First-principles data

Q: What does DFT (r2SCAN) give for the (110) Al6Ga8Sr12O32Te surface (I-4, tetragonal) (remark: may be polar)?
A: The surface energy γ is 1.07 J/m^2.

Q: What does DFT (r2SCAN) give for the (100) surface plane of CoPtP (cobalt platinum phosphide) (P4/nmm, tetragonal) (without spin polarization) (remark: perhaps lowered by a distortion)?
A: The surface energy γ is 1.49 J/m^2.

Q: What does r2SCAN+U give for YCr7Sn8TaAs7O48 (Cmm2) (remark: the magnetic order is undecided)?
A: The net magnetization is 0.04 μ_B/atom.

Task: estimate the r2SCAN+rVV10 result for Cs2TeSe3 (P21/c).
Answer: shear modulus G 6 GPa and Young's modulus of elasticity 14 GPa

Q: What does DFT (r2SCAN) give for the (10-12) intermetallic SrAuAl surface (P-6m2, hexagonal)?
A: The surface energy γ is 0.81 J/m^2.

Q: What does r2SCAN+rVV10 give for ordered La2SiTe0.5S0.5 (R-3m, rhombohedral)?
A: The ρ_calc is 5.31 g/cc, the ΔE vs. competing phases is 58 meV per atom, the atomization energy per atom is 5.48 eV/atom and the DOS at the Fermi level is 0.18 per eV per atom.

Task: estimate the DFT (r2SCAN) result for K6Nb5V5O28 (potassium niobium vanadium oxide) (Cm, monoclinic).
Answer: net magnetization 0.00 μ_B/atom

Q: What does r2SCAN+rVV10 give for TlCu3S2 (thallium copper sulfide) (C2/m, monoclinic)?
A: The incompressibility is 58 GPa.

Task: estimate the DFT (r2SCAN) result for Sc4Co4Ge7 (scandium cobalt germanide) (I4/mmm, tetragonal).
Answer: incompressibility 124 GPa

Task: estimate the DFT (r2SCAN) result for intermetallic Y5Ru3 (I4/mcm, tetragonal).
Answer: ρ_calc 6.59 g/cc, ΔE vs. competing phases 50 meV per atom, atomization energy per atom 5.22 eV/atom and DOS at the Fermi level 0.80 per eV per atom

Task: estimate the derived from HSE06, and from the study of a defect (r2SCAN, against HSE06's band edges) result for H_{i} in RbGa3O5 (rubidium gallium oxide) (P212121, orthorhombic).
Answer: H⁺ formation energy at the hydrogen donor level 1.52 eV

Task: estimate the DFT (r2SCAN) result for neutral V_{Ba} in Ba4Pt3Si20 (barium platinum silicide) (Pm-3n, cubic) (μ_Ba at the Ba-rich limit).
Answer: energy of formation 2.92 eV